First-principles data

We ran r2SCAN on CuNb₃Rh₂ (C2/m) and found that its mean distance from Rh to its 12 nearest neighbours is 2.788 Å and its mean distance from Cu to its 12 nearest neighbours is 2.791 Å.